NiCoAsO6 [P-31c] was studied in r²SCAN+U, where its As 4p electron count per atom (filled states) equals 1.1, its occupied As 4p band center relative to the Fermi level equals -5.97 eV, its O 2p electron count per atom (filled states) equals 4.9 and its occupied O 2p band center relative to the Fermi level equals -3.44 eV.
Within r2SCAN, Y3PdGa12 [P4/mmm] is found to have a Ga 4p electron count per atom (filled states) of 1.9 and an occupied Ga 4p band center relative to the Fermi level of -3.58 eV.
Within r²SCAN+rVV10, NiCa [P6_3/mmc, hexagonal] is found to have a Ni 3d electron count per atom (filled states) of 9.0 and an occupied Ni 3d band center relative to the Fermi level of -1.90 eV.
Within r2SCAN, Ag3Ce2LiS6 [C2/m, monoclinic] is found to have an Ag 4d electron count per atom (filled states) of 9.8, a DOS-weighted average of E − E_VBM over occupied Ag 4d states of -3.27 eV, a Ce 5d electron count per atom (filled states) of 2.1, a Ce 4f electron count per atom (filled states) of 1.1, a DOS-weighted average of E − E_VBM over occupied Ce 4f states of -1.16 eV and a S 3p electron count per atom (filled states) of 4.7.
Within r2SCAN, InZnNa2F8 [P2/m, monoclinic] is found to have a F 2p electron count per atom (filled states) of 5.7 and a DOS-weighted average of E − E_VBM over occupied F 2p states of -1.27 eV.
H2O [C2221] was studied in r²SCAN+rVV10, where its H 1s electron count per atom (filled states) equals 0.4, its DOS-weighted average of E − E_VBM over occupied H 1s states equals -6.20 eV, its O 2p electron count per atom (filled states) equals 5.0 and its DOS-weighted average of E − E_VBM over occupied O 2p states equals -2.98 eV.
Within r2SCAN, Cd2SO6H2 [C2/c, monoclinic] is found to have an O 2p electron count per atom (filled states) of 5.0 and a DOS-weighted average of E − E_VBM over occupied O 2p states of -2.92 eV.
Ir6LaSi4 [P-6m2, hexagonal] was studied in r2SCAN, where its La 5d electron count per atom (filled states) equals 2.3, its occupied La 5d band center relative to the Fermi level equals -3.50 eV, its La 4f electron count per atom (filled states) equals 0.2, its occupied La 4f band center relative to the Fermi level equals -2.28 eV, its Ir 5d electron count per atom (filled states) equals 8.0 and its occupied Ir 5d band center relative to the Fermi level equals -3.51 eV.
Pd2NiLa3 [P2_1/m, monoclinic] was studied in r2SCAN, where its La 5d electron count per atom (filled states) equals 2.2, its occupied La 5d band center relative to the Fermi level equals -2.03 eV, its La 4f electron count per atom (filled states) equals 0.2, its occupied La 4f band center relative to the Fermi level equals -1.96 eV, its Ni 3d electron count per atom (filled states) equals 8.9 and its occupied Ni 3d band center relative to the Fermi level equals -1.63 eV.
SnAu7Ba2 [P-4m2, tetragonal] was studied in r2SCAN, where its Sn 5p electron count per atom (filled states) equals 3.0 and its occupied Sn 5p band center relative to the Fermi level equals -3.06 eV.
Within r2SCAN, Cu2Co3La [P6/mmm, hexagonal] is found to have a La 5d electron count per atom (filled states) of 2.7, an occupied La 5d band center relative to the Fermi level of -2.86 eV, a La 4f electron count per atom (filled states) of 0.2, an occupied La 4f band center relative to the Fermi level of -2.03 eV, a Co 3d electron count per atom (filled states) of 7.8 and an occupied Co 3d band center relative to the Fermi level of -2.34 eV.
Within r2SCAN, monoclinic barium bismuthate [C2/m, monoclinic] is found to have a Ba 5p electron count per atom (filled states) of 5.9, a DOS-weighted average of E − E_VBM over occupied Ba 5p states of -11.96 eV, a Bi 6s electron count per atom (filled states) of 1.4, a DOS-weighted average of E − E_VBM over occupied Bi 6s states of -8.97 eV, a Bi 6p electron count per atom (filled states) of 1.2 and a DOS-weighted average of E − E_VBM over occupied Bi 6p states of -4.74 eV.
Ga3PtLa3 [C2/m, monoclinic] was studied in r2SCAN, where its Ga 4s electron count per atom (filled states) equals 1.2, its occupied Ga 4s band center relative to the Fermi level equals -6.04 eV, its Ga 4p electron count per atom (filled states) equals 2.1 and its occupied Ga 4p band center relative to the Fermi level equals -1.81 eV.
YSc3Au4 [R-3m] was studied in r2SCAN, where its Y 4d electron count per atom (filled states) equals 2.3, its occupied Y 4d band center relative to the Fermi level equals -2.59 eV, its Sc 3d electron count per atom (filled states) equals 1.8, its occupied Sc 3d band center relative to the Fermi level equals -2.43 eV, its Au 5d electron count per atom (filled states) equals 9.6 and its occupied Au 5d band center relative to the Fermi level equals -5.18 eV.
Within r2SCAN, Co4YLaB4 [P4/mmm, tetragonal] is found to have a Co 3d electron count per atom (filled states) of 7.8, an occupied Co 3d band center relative to the Fermi level of -2.38 eV, a B 2p electron count per atom (filled states) of 2.5 and an occupied B 2p band center relative to the Fermi level of -3.44 eV.
Within r2SCAN, Al4Au3Sr2Sb [P-4m2, tetragonal] is found to have an Au 5d electron count per atom (filled states) of 9.6, an occupied Au 5d band center relative to the Fermi level of -5.32 eV, an Al 3p electron count per atom (filled states) of 2.5, an occupied Al 3p band center relative to the Fermi level of -3.10 eV, a Sb 5s electron count per atom (filled states) of 1.6 and an occupied Sb 5s band center relative to the Fermi level of -9.91 eV.